{"compound": "monoclinic gallium(III) oxide", "system": "nitrogen–nitrogen complex (N_{O}–N_{O}), defect charge -1, electron spin 1/2, O site with 3 bonds to Ga averaging 1.87 Å plus O site with 3 bonds to Ga averaging 1.87 Å, symmetry close to C2h", "method": "r2SCAN on HSE06 geometries", "remark": "this charge is never the stable one", "net spin on all the Ga atoms [electrons]": -0.01, "net spin on all the N atoms [electrons]": 0.96, "net spin on all the O atoms [electrons]": 0.05}
{"compound": "wurtzite gallium(III) nitride", "system": "gallium–nitrogen divacancy (V_{Ga}–V_{N}), spin-1/2 center with charge -1 and roughly C1 symmetry", "method": "DD-PBE0 on HSE06 geometries", "net spin on all the Ga atoms [electrons]": -0.01, "net spin on all the N atoms [electrons]": 1.01}
{"compound": "IGZO", "space_group": "No. 10", "system": "zinc-on-indium antisite defect (Zn_{In}), Ga and Zn ordered in rows, charge 0, spin 1/2, on the In site with 6 O at a mean 2.19 Å, about C2h symmetry", "method": "r2SCAN on HSE06 geometries", "net spin on all the Ga atoms [electrons]": -0.01, "net spin on all the In atoms [electrons]": -0.01, "net spin on all the O atoms [electrons]": 0.85, "net spin on all the Zn atoms [electrons]": 0.17}